{"formula": "BN* → B* + N* on the Si-terminated PtSi(011) surface (b < a < c setting)", "xc": "harmonic transition-state theory on optB88-vdW//rev-vdW-DF2", "remark": "the same calculation in rev-vdW-DF2 missed its lab check on barriers; the surface itself rearranges; a lower minimum than the products' lies just after the saddle; the barrier may be far too high, as the path may not begin at the reactant's lowest pose", "log10 of the reverse reaction rate per site in s⁻¹ at unit coverages and 300 °C": 10.3}
{"formula": "hydroxylated β-Ga2O3(010) (5.8 terminal and 5.8 bridging OH/nm²) after adsorption of 1.5 HCl/nm²", "case": "in-plane supercell area: 1.37 nm2", "xc": "r²SCAN+rVV10", "mean net atomic charge (Bader) of added H with 1 O neighbours [e]": 0.64, "average H-O distance for added H with 1 bonded O neighbors [Å]": 0.972}
{"formula": "clean Cu(111)", "case": "reaction Ru(EtCp)2 → C14H17Ru* + H* (by C-H scission; Ru(EtCp)2 = bis(ethylcyclopentadienyl)ruthenium) at a full inhibitor layer of butanethiol (bound by BuSH → C4H9S* + ½ H2; 6.1 per nm²), 10 Pa gas pressure, 1.48 nm² cell", "xc": "transition-state theory on r²SCAN+rVV10", "remark": "not checked against measurements; a surface atom is drawn up, over an unknown barrier; from a constrained structure, not a true saddle; the final products' energy is unknown; with estimated vibrations", "log10(net TOF / s⁻¹) at 150 °C, without competing reactions": -35.2, "log10(net TOF / s⁻¹) at 250 °C, without competing reactions": -28.6, "log10(net TOF / s⁻¹) at 350 °C, without competing reactions": -24.0}
{"formula": "amorphous gallium zinc oxide with an atomic Ga:Zn ratio of 2:1", "case": "Ga atom (bonded to 5 O at 1.87 to 2.25 Å), melt-quench model no. 2, without defects", "xc": "LAK on r²SCAN geometries", "remark": "such values missed their lab check; a learned potential made the glass", "quadrupole interaction constant C_Q of the ⁷¹Ga nucleus [MHz]": 10.9}
{"formula": "bare, unpassivated (110) NiAl", "case": "surface Al atom (bonded to 6 Ni and 4 Al, and to S of the adsorbate; level with the adsorbate-free surface's top heavy atom; one of 2 alike) beside adsorbed atomic S, adsorbed at an areal density of 1.08/nm²", "xc": "PBEsol ΔSCF on r²SCAN+rVV10 geometries", "remark": "its lab check passed, but had no case like this; its calibration, in a metal, may not carry over", "Al 2p3/2 core-electron binding energy (CEBE) from E_F on a scale anchored to one measured line [eV]": 72.81}
{"formula": "neutral Se atom interacting with a neutral Lu atom in vacuum", "case": "lab energies for Se on stationary Lu, classical scattering off the repulsive wall of the lowest electronic state found", "xc": "scalar-relativistic r²SCAN", "remark": "not checked against measurements", "−(1/N)(dE/dx)_n at E = 145 eV [eV Å²]": 295, "−(1/N)(dE/dx)_n at E = 435 eV [eV Å²]": 563, "−(1/N)(dE/dx)_n at E = 1451 eV [eV Å²]": 1050, "−(1/N)(dE/dx)_n at E = 4354 eV [eV Å²]": 1770}
{"formula": "cubic RuTi", "sg": "Pm-3m, no. 221", "case": "vacancy-mediated migration of Cu, substitutional on the Ti site, paired with V_Ti", "xc": "DFT (r2SCAN)", "remark": "not checked against measurements; an upper bound; activation energies built on it missed their lab check", "activation energy for migration in three dimensions [eV]": 2.68, "energy of the highest solute–vacancy exchange transition state above the lowest-energy solute–vacancy pair [eV]": 2.00}
{"formula": "Al-doped polar orthorhombic ZrO2 (Pca2₁) with Al on 6.25% of cation sites and charge-compensating vacancies on 1.56% of O sites", "case": "Zr30Al2O63 SQS (one configuration), (001) film strained biaxially by -3%, collective polarization reversal, anions crossing the cation planes, Pbcm-mediated", "xc": "r²SCAN+rVV10", "remark": "this method missed its lab check; real films switch at far lower fields", "homogeneous-switching coercive field from the path's steepest slope, forward [MV/cm]": 14.5, "E_c,int from the path's maximum slope, backward direction [MV/cm]": 10.4}
{"formula": "gaseous Nb(NMe2)2⁻", "case": "triplet, anion of: bis(dimethylamido)niobium", "xc": "ωB97X-D3(BJ)", "vibrational zero-point energy [eV]": 4.391}
{"formula": "gas-phase reaction PH2(SH) → PH2 + SH", "xc": "PBE0-D3(BJ)", "reactant P-S distance to the leaving group [Å]": 2.118, "cumulative Wiberg-Mayer bond order of the leaving ligand to the remaining fragment": 1.02, "relaxed bond stiffness (inverse compliance) of the bond being cleaved [N/m]": 235, "Σq_Bader over the atoms of the leaving ligand, reactant state [e]": -0.36, "vertical electronic dissociation energy (unrelaxed fragments) [kJ/mol]": 293}
{"formula": "the reaction H2O* + I* → HI* + OH* on Mo(110)", "xc": "RPBE//rev-vdW-DF2", "remark": "not checked against measurements", "reaction energy E_rxn, non-interacting separate adsorbates [eV]": 1.20}
{"formula": "a-InGaZnO4 (cooling rate 270 K/ps)", "case": "Zn atom (bonded to 5 O; to 4 O without the defect; 3.46 Å from the defect) at an O vacancy holding two H (charge +2; as one H on metal and a hydroxyl; the missing O was bonded to 1 In, 1 Ga and 2 Zn; nearest metals Ga at 1.8 Å, Zn at 2.1 Å, In at 2.3 Å, Zn at 2.5 Å and Zn at 3.3 Å)", "xc": "DFT (r2SCAN)", "remark": "such values missed their lab check; a learned potential made the glass", "⁶⁷Zn quadrupole coupling constant (C_Q) [MHz]": -27.6, "asymmetry parameter of the nuclear quadrupole interaction": 0.49}
{"formula": "LaIrGe3", "sg": "I4mm", "case": "r2SCAN structure", "xc": "LAK + Boltzmann transport with a constant mean free path", "remark": "the same calculation in r2SCAN missed its lab check", "apparent charge-carrier density from the modulus of the mean Hall constant at 295 K [×10²² cm⁻³]": 3.92, "ratio of Hall mobility to mean free path (in nm) at 295 K [cm²/(V s)]": 0.730}
{"formula": "Σ5 (310)[001] symmetric tilt grain boundary in fluorite CoSi2", "xc": "DFT-PBEsol", "remark": "not checked against measurements; may include another fault beside the boundary; a lower structure may exist", "grain-boundary energy, γ_GB [J/m²]": 1.173}
{"formula": "amorphous HfO2 with 6.7×10¹⁴ OH/cm²", "case": "reaction C2H5S* + H* → EtSH at a full inhibitor layer of ethanethiol (bound by EtSH + OH* → C2H5S* + H2O; 3.3 per nm²), 1.19 nm² periodic slab model", "xc": "transition-state theory on optB88-vdW//r²SCAN+rVV10", "remark": "r2SCAN+rVV10 missed its lab check on layers' densities and losses; one patch of a glass that a learned potential made; the reference surface relaxed to a lower form", "log10(net TOF / s⁻¹) at 150 °C, without competing reactions": -7.3, "log10(net TOF / s⁻¹) at 250 °C, without competing reactions": -2.5, "log10(net TOF / s⁻¹) at 350 °C, without competing reactions": 0.7, "log10(net TOF / s⁻¹) at 450 °C, without competing reactions": 3.0}
{"formula": "4H-SiC", "sg": "P63mc", "case": "Si on C's site next to interstitial H, 4H polytype, charge 0, spin 1/2, on the hexagonal site of C, about Cs symmetry, nucleus: Si with 3 C at 1.85 to 1.88 Å and 1 Si at 2.19 Å, 3.81 Å from the atom with the most spin", "xc": "hybrid DFT (HSE06)", "remark": "this charge is never the stable one", "integrated spin magnetization in the atom's Voronoi volume [electrons]": 0.137, "s-orbital spin population in the atom's PAW sphere [electrons]": 0.016, "PAW-sphere p spin population of the atom [electrons]": 0.067, "N_d↑ − N_d↓ in the atom's PAW sphere [electrons]": 0.005}
{"formula": "neutral Si atom interacting with a neutral Cd atom in vacuum", "case": "zero of energy at infinitely separated atoms, lowest electronic state obtained", "xc": "scalar-relativistic LDA", "remark": "not checked against measurements", "interaction energy ΔE_int at 1.1 Å [eV]": 66.07, "interaction energy ΔE_int at 1.2 Å [eV]": 42.47, "interaction energy ΔE_int at 1.3 Å [eV]": 27.68, "interaction energy ΔE_int at 1.4 Å [eV]": 18.09, "interaction energy ΔE_int at 1.5 Å [eV]": 11.69, "interaction energy ΔE_int at 1.6 Å [eV]": 7.333}
{"formula": "5-layer stack of BN in Ab Bc Cb Bc Ab stacking", "case": "sites labeled bottom to top, uppercase for anions and lowercase for cations", "xc": "DFT (LDA)", "remark": "not checked against measurements", "lattice constant (fixed at the monolayer value) [Å]": 2.489, "Δφ (electrostatic potential in vacuum, above minus below) [mV]": 0.0, "out-of-plane 2D polarization (positive upward) [pC/m]": 0.000}
{"formula": "Hf0.5Zr0.5O2, tetragonal, S.G. P42/nmc, cation sites 6.25% Al and 6.25% Ta", "case": "epitaxially strained to the (001) plane of the polar phase at +2% biaxial strain, in its own lowest-energy orientation, single Hf14Zr14Al2Ta2O64 SQS", "xc": "DFT (r2SCAN)", "remark": "not checked against measurements; the tetragonal cell is distorted, and is tetragonal only on average", "one third of the trace of the optical dielectric tensor": 4.70}
{"formula": "EtCOOH adsorbed on TiN(111), with a full layer of O in the places of the next N", "case": "molecularly adsorbed at 1.08 per nm²", "xc": "vdW-DF2", "remark": "an idealized termination; at best metastable, as a reacted form is lower in r2SCAN+rVV10; a bond of the surface opens", "min. d(O–Ti), adsorbate O to surface Ti [Å]": 2.05}
{"formula": "conversion of surface-bound SiH4 to surface-bound SiH3 and one H adatom on Ru(0001) with acac preadsorbed at an areal density of 2.5 nm⁻²", "case": "1.59 nm² cell, acac: acetylacetonate", "xc": "harmonic transition-state theory on optB88-vdW//rev-vdW-DF2", "remark": "the same calculation in rev-vdW-DF2 missed its lab check on clean surfaces' barriers; may be too fast, as any rise to the separated fragments isn't counted", "log10 of the reverse reaction rate per site in s⁻¹ at unit coverages and 300 °C": 8.7}
{"formula": "antiparallel bilayer SnS2 sliding from AbC AcB to AbC BaC stacking", "case": "under -2% biaxial strain, stacking listed bottom to top, anions in uppercase", "xc": "rev-vdW-DF2", "remark": "the same calculation in r2SCAN+rVV10 missed its lab check; sensitive to the choice of valence shells", "Frenkel–Kontorova soliton width for a shear wall [nm]": 3.77}
{"formula": "substitutional silver on an tantalum site in a-Ta4N5", "case": "unweighted average over sites", "xc": "DFT (r2SCAN)", "remark": "not checked against measurements; a learned potential made the glass; only 1 site gave a value; sites were chosen for an easy hop of the host's atom", "barrier to jump into a neighbouring Ta vacancy [eV]": 1.34}
{"formula": "aluminium arsenide (AlAs)", "case": "Zn interstitial defect (Zn_i), q = +2, no scattering by free electrons or holes", "xc": "PBEsol (partly with r²SCAN force constants) + T-matrix and Boltzmann transport", "remark": "the same calculation in r2SCAN missed its lab check on dopants that give free carriers; the defect's scattering is probably a little low", "defect concentration for a 10% reduction in lattice thermal conductivity at 300 K [per cm³]": 6e+18, "defect concentration for a 50% reduction in lattice thermal conductivity at 300 K [per cm³]": 8.1e+19}